According to r2SCAN+rVV10, AcCuSb₂(103) in I4/mmm has a work function of 3.49 eV.
At the r2SCANh level, NiGa₁₅AlSn₇O₄₀ in P1 shows a volume of 11.7 Å³/atom.
At the a fit to the RPA's screening (on r2SCAN's bands) level, RbKAgSeCl in P6₃mc shows an inverse range of the screening of 1.16 Å⁻¹.
According to r2SCAN+rVV10, Sr2BeAs2 in Pmmn has a formation energy of -1.09 eV/atom.
At the vdW-DF-cx level, VW₄MnZn₆Al₁₂ in Pm shows a volume of 14.4 Å³/atom.
According to r2SCAN+rVV10, Ac₂MgHfTe₆(102) in P2₁/c has a surface energy of 0.52 J/m2.
At the r2SCAN+rVV10 level, ZrSiTe(001) in P4/nmm shows a work function of 4.90 eV.
At the r2SCAN+rVV10 level, Sn₂S₃ in R3̄m shows a density of 4.80 g/cm³, a cohesive energy of 3.68 eV/atom and a states at Fermi level of 0.23 per eV per atom. As measured, Sn2S3 (ottemannite, Pnma) has a density of 4.87 g/cm³ (synthetic).
At the r²SCAN level, SrCaU₂O₈ in R3̄m shows a density of 7.66 g/cm³, an energy above competing phases of 1 meV/atom and a cohesive energy of 6.59 eV/atom.
According to r2SCAN+rVV10, Ta₂MoSi₆ in C222 has a density of 8.27 g/cm³, an energy above competing phases of 27 meV/atom, a cohesive energy of 6.19 eV/atom and a states at Fermi level of 0.27 per eV per atom.
According to HSE06, BiAlSnO6 in P42nm has a computed band gap of 2.03 eV.
According to a search for surface states (r2SCAN), MgZnBe₂Te₄ in P2₁ (remark: may differ on a face or cut of like energy) has a computed reach of empty surface states into the gap of 0.00 eV, a computed reach of filled surface states into the gap of 0.00 eV and a computed part of the gap that surface states fill of 0.00 eV.
At the r2SCAN+rVV10 level, CaFe₄(AsO₄)₂(SO₄)₄ in Fddd shows a shear modulus of 44 GPa and a Young's modulus of 114 GPa.
At the r²SCAN level, LiAl₂SbO₆(112̄3) in R3 shows a surface energy of 1.48 J/m2.
According to r²SCAN, Ge₃Se₄(401̄) in C2/m has a surface energy of 0.14 J/m2.
At the r²SCAN level, Os₄ZnAl₆Si(012) in P2₁ (remark: may be polar) shows a surface energy of 2.23 J/m2.
At the r²SCAN level, NaLi6V8B18F2 in P3m1 shows a formation energy of -0.90 eV/atom.
At the rev-vdW-DF2 level, GaS in C2/m shows a density of 3.84 g/cm³ and an energy above competing phases of 29 meV/atom. Measurements on GaS (P63/mmc) find a density of 3.86 g/cm³ (298 K).
At the r²SCAN level, C15 CaIr2 in Fd-3m shows a bulk modulus of 180 GPa.
At the LDA level, ErNiSn in P6₃mc (compare: structure) (remark: 4f levels left out) shows a computed band gap in LDA of 0.00 eV.
According to r²SCAN, Hf₃Zn₃N in Fd3̄m has a volume of 15.2 Å³/atom.
According to r2SCAN+rVV10, AgIrTe₄ in P2/m has a bulk modulus of 45 GPa.
At the r²SCAN level, Sc₂Rh₃Si₂ in Ibam shows a formation energy of -1.04 eV/atom.
At the derived from the study of a defect (r2SCAN, against HSE06's band edges), and from the study of self-trapping (r2SCAN, with the carrier's self-interaction removed) level, interstitial H in Ga2Ge2O7 in P21/c shows a cost of replacing a hole by a proton of -1.71 eV.
According to r2SCAN+rVV10, Ni₂₆Bi₁₅S₁₆ in P1 has a formation energy of -0.30 eV/atom.
At the r²SCAN level, a neutral Ni-site vacancy (v_Ni) in V₂Ni₂Pt in Immm (Ni-rich limit) shows a formation energy of 1.93 eV.
At the r2SCAN+rVV10 level, SrRuSi in P4/nmm shows a density of 5.22 g/cm³, an energy above competing phases of -12 meV/atom, a cohesive energy of 5.11 eV/atom and a states at Fermi level of 0.32 per eV per atom.
At the HSE06 level, Ca₂Eu(BO₃)₂ in C2/c shows a computed least direct gap of 2.84 eV and a computed band gap with spin-orbit coupling of 2.68 eV.
According to DD-r2SCANH with spin-orbit coupling, alpha-MoTe₂ has an excess of the least direct gap over the band gap by DD-r2SCANH of 0.11 eV.
At the RPBE level, the (001) surface of Ba2Si in Pnma shows an adsorption energy of whole N2 in RPBE of -0.23 eV.
According to r²SCAN, the (001) surface of Rb2Pd3Se4 in Fmmm has a surface energy of 0.08 J/m2.
At the r2SCAN+rVV10 level, Na₂CuSbS₄ in I4̄2m shows a density of 3.12 g/cm³, an energy above competing phases of 105 meV/atom and a cohesive energy of 3.32 eV/atom.